Computed values

When a Zn atom (neighbours O at 1.89, 1.98 and 2.02 Å; H at 1.69 Å; nearest metal In at 2.88 Å; 1.69 Å from the defect) at interstitial H (charge -1; as H on metal; nearest metals Zn at 1.7 Å, In at 2.0 Å, Zn at 2.5 Å, Zn at 3.2 Å and In at 3.3 Å) in amorphous In-Zn oxide (In:Zn = 5:1) is calculated with LAK on r2SCAN geometries (remark: such values missed their lab check; a learned potential made the glass; usually not the lowest form at this charge), the ⁶⁷Zn quadrupole coupling constant (C_Q) is 14.8 MHz and the electric field gradient asymmetry parameter is 0.82.
When the band of the rock of CH3 bonded to C (mixed with the twist of CH2 bonded to Al and C; the higher in wavenumber of 2 such; one mode per cell) at the reacting site after the step O-H* + AlEt3 → O-AlEt2* + C2H6 on hydroxylated monoclinic HfO2(-111) with terminal and bridging OH densities of 2.3 and 2.3 nm⁻² respectively (1.3 nm² surface cell) is calculated with DFT (PBEsol) (remark: not checked against measurements; the product may have lower forms), the per-cell infrared absorption intensity for light polarized normal to the surface is 0.9 km/mol.
We ran ωB97X-D3(BJ) on the In(CH3)3 + F → In(CH2)(CH3)2 + HF abstraction transition state in the gas phase (reaction path with spin multiplicity 2) and found that its imaginary frequency ν‡ (absolute value) is 607 cm⁻¹, its bond length d_In–F of the additional bond between the two reacting species is 2.31 Å, its bond order (Mayer) of the additional In···F bonding interaction between the reactants is 0.30, its total Hirshfeld charge of the reactant 1 fragment is 0.25 e and its total spin population on the atoms of the first reactant is 0.95.
When a Ga atom (bonded to 3 O at 1.83 to 1.88 Å and 1 N at 1.87 Å; bonded to the added N; 1.0 Å into the amorphous In3GaZn2O8 from the interface) at N on O's site with added H (charge 0; 0.9 Å into the amorphous In3GaZn2O8 from the interface) in a stack of a-HfO2 on a-In3GaZn2O8 is calculated with PBEsol ΔSCF on HSE06 geometries (remark: atoms' shifts narrowly missed their lab check; one small model of the interface), the Ga 2p core-level shift (CLS) referenced to the same atom in the defect-free cell is -0.10 eV, the initial-state contribution to the Ga 2p core-level shift relative to the same atom without the defect is 0.05 eV and the core-hole screening contribution to the Ga 2p shift with respect to the same atom in the absence of the defect is -0.15 eV.
We ran G0W0@ωB97X-D3(BJ)//ωB97X-D3(BJ) on gaseous InHCl2 (name: dichlorohydridoindium) and found that its IE of occupied level 1, numbered from the top with degenerate levels merged is 11.5 eV.
When interstitial Zn atom in the vicinity of the a-Al2O3/a-InGaZn4O7 interface (5.5 Å into the amorphous Al2O3 from interface 1, bonded to 4 O at charge +2) is calculated with HSE06 hybrid DFT (remark: one site in one model; shallow levels aren't counted; includes a wider rearrangement of the stack; the defect moves or rebonds away from this site), the charge state stable throughout the band gap of amorphous InGaZn4O7 is 2 e.
When Mo at the Ir(111)/TiN(111) coincidence interface with Ti-terminated TiN (area per solute 1.02 nm², supercell with 16:13 surface cells, rotation angle 13.9°, in-plane strains in TiN of 0.8% and 0.8%) is calculated with RPBE (remark: the same calculation in r2SCAN missed its lab check; an idealized interface, with no sites tried inside the TiN; the conductor would break within itself first), the ΔW_sep per solute atom (Rice-Wang), solute on the TiN fracture surface, negative for embrittlement is 2.87 eV.
When an O atom (of a hydroxyl; neighbours Ga at 1.88 Å (which has 4 O), Zn at 1.96 Å (4 O); H at 0.993 Å; 0.99 Å from the defect) at interstitial H (charge +1; as a hydroxyl; nearest metals Zn at 2.4 Å, Ga at 2.4 Å, Zn at 2.5 Å, Zn at 2.7 Å and Ga at 2.9 Å) in amorphous Ga-Zn oxide (Ga:Zn = 1:2) is calculated with r2SCAN with half a core hole (remark: such values missed their lab check; a learned potential made the glass), the O K-edge XANES onset shift (same atom, with defect minus without) is 2.06 eV and the O K-edge absorption centroid shift relative to the same atom without the defect is 1.63 eV.
When Sc on Mg's site in MgZnSe2 (P-4m2) (an ordered alloy) is calculated with DD-RSH-CAM (remark: this method missed its lab check on levels), the full width at half maximum of the emission band at 300 K for hole capture at charge 0 is 0.34 eV.
When Ru replacing Ni at the coincidence-site interface joining the (110) face of NiAl to a graphene bilayer (one solute per 1.04 nm² of interface, 9:20 surface-cell match, rotation angle 30°, graphene under 0.8% and -1.2% in-plane strain) is calculated with RPBE+D4 (remark: the same calculation in r2SCAN missed its lab check; an idealized interface, with no sites tried inside the graphene), the ΔW_sep per solute atom (Rice-Wang), solute on the NiAl fracture surface, negative for embrittlement is 0.02 eV.
We ran DFT (PBEsol) on F_i at the Σ3 (111)[1-10] STGB in CsCl-type IrAl (one impurity atom per 0.62 nm²) (remark: not checked against measurements) and found that its minimum segregation energy over all sites, referenced to an interstitial site in bulk IrAl (negative = attractive) is -3.47 eV.
When the aqueous cleavage of the Ti-N bond of Ti(OOH)(OH)2-NHTi(OH)3 (a cluster model of titanium nitride in peroxide) by OH⁻ (3 further explicit waters, etchant at 1 mol/L, hydrolysis) is calculated with ωB97M-V/SMD//B3LYP-D4 (remark: this method missed its lab check; the metal has fewer neighbors than in many solids, so may react far more easily than its film; the metal may hold too few waters; ωB97M-V's barriers on metals are below measured ones; forms with a further bridge, which can be much lower, were left out), the Gibbs free energy barrier at 25 °C (largest rise from the reactants or any preceding minimum) is 23.9 kJ mol⁻¹ and the log10 of the Eyring rate constant per bond (s⁻¹) at 25 °C and 1 M etchant is 8.6.
When Ni replacing Si in zircon (ZrSiO4) is calculated with r2SCAN with HSE06 band edges (remark: less sure for a partly filled d or f shell; the carriers may be the host's own; a charge may not be stable; the host's gap may be too narrow; this method missed its lab check), the transition level ε(−2/−3) measured from the VBM is 6.04 eV and the transition level ε(−2/−3) measured down from the CBM is 0.41 eV.
When a free-standing (001) slab of polar orthorhombic (Pca21) HfO2 with 6 cation layers (polar along c, 1×2 in-plane supercell, 2 ion pairs adsorbed (OH⁻ on the positive side, H⁺ on the negative side), 1 substitutional magnesium on hafnium sites and 1 oxygen vacancy per 52 Å² supercell, dopants in the cation plane nearest the negative polar surface) is calculated with LDA on r2SCAN+rVV10 geometries (remark: the same calculation in r2SCAN+rVV10 missed its lab check; the doped film is only metastable with the dopants in the middle; includes a lasting rearrangement of the host with the dopants in the middle; includes a rearrangement of a face with the dopants in the middle), the E_seg (vs. film center, < 0 favorable) is -0.839 eV per Mg.
We ran binary-encounter-Bethe (BEB) theory on Hartree-Fock orbitals with an ωB97M-V threshold on gaseous Fe(chd)(CO)3 (name: tricarbonyl(1,3-cyclohexadiene)iron) (remark: not checked against measurements; its ionization threshold is unsure) and found that its total electron-impact ionization cross section at 50 eV is 20.4 Å², its total electron-impact ionization cross section at 70 eV is 22.7 Å², its total electron-impact ionization cross section at 100 eV is 23.2 Å², its total electron-impact ionization cross section at 200 eV is 19.7 Å², its total electron-impact ionization cross section at 500 eV is 12.2 Å² and its total electron-impact ionization cross section at 1000 eV is 7.61 Å².
We ran HISS on a vacant In site adjacent to an interstitial F atom in c-diindium trioxide (6-coordinate In site, mean In–O bond length 2.19 Å, spin-only moments 2 μB (charge 0) and 1 μB (charge -1)) (remark: the same atoms are lower as another defect; one charge is never the lowest (negative U); the host also self-traps holes; such values missed their lab check) and found that its full width at half maximum of the emission band at 0 K for hole capture at charge -1 is 0.52 eV.
We ran ωB97M-V//ωB97X-D3(BJ) on the gas-phase abstraction VOCl3 + CH3 → VOCl2 + CH3Cl (remark: this method missed its lab check on activation energies) and found that its enthalpy of activation at 298 K (doublet pathway, from separated reactants) is 16.9 kJ mol⁻¹.
We ran B2GP-PLYP-D3(BJ)//ωB97X-D3(BJ) on the gas-phase dissociative electron attachment e⁻ + La(SiMe3)Cl2 → LaCl2 + SiMe3⁻ (remark: not checked against measurements) and found that its thermochemical threshold at 0 K is 1.59 eV.
We ran PBEsol ΔSCF on r2SCAN geometries on Ir on a lattice site in germanium (at the measured lattice, charge -1, atom: Ge with 1 Ir at 2.35 Å and 3 Ge at 2.44 to 2.49 Å, 2.3 Å from the defect) (remark: such values missed their lab check; the ground state's spin is unsure; one k-point can split like atoms by about 0.3 eV; less sure, as charge may have moved towards the hole) and found that its ΔEB(Ge 2p) relative to the perfect crystal is -0.42 eV.
When B replacing Al adjacent to S replacing N in aluminium nitride (in the q = -1 charge state) is calculated with r2SCAN meta-GGA, the Q_N (Bader, single atom at r = 4.2 Å from the defect centre) is -2.41 e, the Q_Al (Bader, single atom at r = 4.7 Å from the defect centre) is 2.40 e, the Q_N (Bader, single atom at r = 5.0 Å from the defect centre) is -2.39 e and the Q_Al (Bader, single atom at r = 5.8 Å from the defect centre) is 2.40 e.
When Si migration by the interstitial mechanism in MoP (P-6m2) is calculated with r2SCAN meta-GGA, the QTAIM charge of Si in the ground-state configuration is 1.16 e, the local magnetic moment on Si in the most stable configuration is 0 μ_B, the relaxation volume Ω_rel of the lowest-energy state is 14.0 Å3, the shortest Si-P distance in the lowest-energy state is 2.14 Å and the shortest Si-Mo distance in the lowest-energy state is 2.48 Å.
We ran harmonic transition-state theory on optB88-vdW//rev-vdW-DF2 on the reaction SiH4* + Cl* → SiH3* + HCl* on Ru/Si-terminated CsCl-type RuSi(110) precovered with 7.2 Cl per nm² (0.97 nm² cell) (remark: the same calculation in rev-vdW-DF2 missed its lab check on clean surfaces' barriers; an adsorbed state may be short-lived; the surface itself rearranges; the layer rearranges into a higher form than its reference, and a lower one may exist) and found that its log10 of the reverse reaction rate per site in s⁻¹ at unit coverages and 300 °C is 6.7.
When complex of one indium vacancy and 2 hydrogen atoms near the a-HfO2/a-In2O3 interface (d_int = 3.0 Å (in a-In2O3, from interface #1)) is calculated with HSE06 hybrid DFT (remark: one site in one model), the integrated spin density in charge state +3 is 0.00 μ_B.
When an O atom (bonded to 3 In; to 3 In and 1 Ga without the defect; 3.33 Å from the defect) at an O vacancy holding one H (charge -1; as H on metal; the missing O was bonded to 2 In and 1 Ga; nearest metals In at 1.9 Å, In at 2.0 Å, Ga at 2.8 Å, In at 3.4 Å and In at 3.4 Å) in amorphous indium gallium oxide with an atomic In:Ga ratio of 2:1 is calculated with LAK on r2SCAN geometries (remark: such values missed their lab check; a learned potential made the glass; it may ionize in a larger cell; metals trap two of the electrons, and in HSE06 such forms are almost never as stable as charge +1; includes a lasting rearrangement of the glass), the ¹⁷O QCC (C_Q) is 4.49 MHz.